wurtzite AlN, carbon–hydrogen defect pair (C_N–H_i), charge +1, spin 1/2, about Cs symmetry, nucleus: Al with 3 N at 1.87 to 1.88 Å and 1 C at 2.00 Å, 2.0 Å from the atom with the most spin by r2SCAN on HSE06 geometries → quadrupole coupling constant C_Q(²⁷Al) 7.04 MHz, spin density integrated over the atom's Voronoi cell -0.005 electrons
sapphire (Al2O3), carbon–vacancy defect pair (C_Al–V_Al), charge -1, spin 1/2, about C1 symmetry, nucleus: Al with 6 O at 1.89 to 1.95 Å, part of the defect, 5.84 Å from the atom with the most spin by PBEsol on HSE06 geometries → quadrupole coupling constant C_Q(²⁷Al) 3.84 MHz, spin density integrated over the atom's Voronoi cell 0.000 electrons